Computed values

ScInGa2O6 in #146 (R3 site ordering, fraction of unlike pairs = 38%) was studied in DFT (PBE) (remark: doubtful: it includes the strain energy of another functional's geometry), where its energy relative to the R3 order with 25% unlike pairs equals 0.721 meV/atom.